Computed values

| compound | system | theory | remark | result |
|---|---|---|---|---|
| monoclinic P21/c ZrO2 with 3.12% cation-site Be doping and 1.56% of O sites vacant for charge compensation | clamped to the polar phase's (111) plane at 0% biaxial strain, in its own lowest orientation, one quasi-random Zr31BeO63 cell | r2SCAN+rVV10 | the monoclinic phase is strongly distorted | mean Born effective charge of Be 2.00 e; mean Born effective charge of Zr 5.33 e; mean Born effective charge of O -2.65 e |
| the reaction Ti(CH3CH(CH3)O)4(g) + 5 AlH3(N(CH3)3)(g) → TiAl(s) + 4 AlH2(CH3CH(CH3)O)(g) + 5 N(CH3)3(g) + 7/2 H2(g) | - | RPBE//rev-vdW-DF2 | this method missed its lab check, putting depositions too far uphill | electronic reaction energy 2.40 eV; reaction free energy with each gas at 1 bar (200 °C) -2.52 eV; reaction free energy with each gas at 1 bar (300 °C) -3.44 eV; reaction free energy with each gas at 1 bar (400 °C) -4.37 eV |
| atomic Sc adsorbed on Al/Sc-terminated Al3Sc(111) precovered with 13.8 Al per nm² | 1.16 nm² cell | rev-vdW-DF2 | - | net Bader charge on the adsorbate 0.90 e; work function change on adsorption -0.79 eV; highest harmonic wavenumber of the adsorbate 212 cm-1 |
| aqueous species RuF(OH)2(H2O)3⁺ | octahedral, triplet | B3LYP-D4/C-PCM with no outer waters | - | O-H bond length of the most positive H 0.975 Å; zero-point energy 278.9 kJ/mol; coordination number of Ru 6 |